{"formula": "antipolar Pbca phase of Hf0.5Zr0.5O2 with uncompensated oxygen vacancies at 3.12% of the oxygen sites", "case": "in-plane lattice fixed to the polar phase's (111) plane at 0% biaxial strain, most stable orientation of this phase, one Hf16Zr16O62 special quasirandom structure", "xc": "r2SCAN meta-GGA", "remark": "not checked against measurements", "shortest edge of the pseudocubic cell [Å]": 5.042, "middle edge of the pseudocubic cell [Å]": 5.060, "longest edge of the pseudocubic cell [Å]": 5.252}
{"formula": "(La, V)-codoped t-HfO2 (P42/nmc) with dopants on 9.38% and 9.38% of cation sites, respectively", "case": "zero pressure, one Hf26La3V3O64 SQS", "xc": "r²SCAN+rVV10", "remark": "not checked against measurements; the tetragonal cell is distorted, and is tetragonal only on average", "shortest edge of the pseudocubic cell [Å]": 5.105, "middle edge of the pseudocubic cell [Å]": 5.133, "longest edge of the pseudocubic cell [Å]": 5.207}
{"formula": "tetragonal (P42/nmc) Hf0.5Zr0.5O2 with Al on 3.12% of the cation sites and P on 3.12% of the cation sites", "case": "stress-free, one quasi-random Hf15Zr15AlPO64 cell", "xc": "GGA-PBEsol", "remark": "not checked against measurements; the tetragonal cell is distorted, and is tetragonal only on average", "shortest edge of the pseudocubic cell [Å]": 5.050, "middle edge of the pseudocubic cell [Å]": 5.051, "longest edge of the pseudocubic cell [Å]": 5.178}
{"formula": "antipolar orthorhombic (Pbca) HfO2 with Y on 6.25% of the cation sites and compensating vacancies on 1.56% of the O sites", "case": "clamped to the polar phase's (001) plane at +2% biaxial strain, in its own lowest orientation, one quasi-random Hf30Y2O63 cell", "xc": "DFT-LDA", "remark": "not checked against measurements", "shortest edge of the pseudocubic cell [Å]": 4.902, "middle edge of the pseudocubic cell [Å]": 5.092, "longest edge of the pseudocubic cell [Å]": 5.298}
{"formula": "Hf0.75Zr0.25O2:Ti (6.25 cat%) in the monoclinic P21/c phase", "case": "zero pressure, one Hf23Zr7Ti2O64 SQS", "xc": "r2SCAN meta-GGA", "remark": "not checked against measurements", "shortest edge of the pseudocubic cell [Å]": 5.105, "middle edge of the pseudocubic cell [Å]": 5.173, "longest edge of the pseudocubic cell [Å]": 5.294}
{"formula": "(Sr,Nb)-codoped HfO2 in the non-polar Pbcn phase, with Sr on 6.25% and Nb on 12.5% of cation sites", "case": "zero pressure, one Hf26Nb4Sr2O64 SQS", "xc": "r²SCAN+rVV10", "remark": "not checked against measurements", "shortest edge of the pseudocubic cell [Å]": 4.952, "middle edge of the pseudocubic cell [Å]": 5.186, "longest edge of the pseudocubic cell [Å]": 5.622}